Calculated properties

Task: estimate the DFT (r2SCAN) result for an O vacancy near the interface of SiO2 on Si(110) (5.5 Å into the amorphous SiO2 from interface 2, at a site bonded to 2 Si) (remark: one site in one model; one charge is only metastable; not converged with the cell's size; the same calculation in HSE06 missed its lab check).
Answer: ε(+2/+1) − E_VBM, Si -0.63 eV and ε(+2/0) − E_VBM, Si -1.21 eV

Task: estimate the hybrid DFT (HSE06) result for the H interstitial near the interfaces of a HfO₂/SiO₂/Si(110) gate stack (2.7 Å into the amorphous SiO2 from interface 3, the second interface of SiO2 with HfO2, bonded to 1 O at charge +1, bonded to 1 Hf at charge -1) (remark: one site in one model; one charge is only metastable; its depth differs with its charge; this method missed its lab check).
Answer: ε(+1/0) − E_VBM, Si 2.15 eV, Ec − E(+1/0), Si -1.03 eV, (+1/0) charge transition level above the a-HfO₂ VBM 4.74 eV, conduction band minimum of amorphous HfO₂ minus the (+1/0) charge transition level 0.82 eV, (+1/0) charge transition level above the a-SiO₂ VBM 5.57 eV and conduction band minimum of amorphous SiO₂ minus the (+1/0) charge transition level 1.90 eV